DFT results

According to r²SCAN, harmonic, tetragonal Y4In2O [I4/mmm, No. 139] (element: O) has a single-axis r.m.s. atomic displacement √⟨u²⟩ of O at T = 298 K (r2SCAN meta-GGA) of 0.255 angstrom.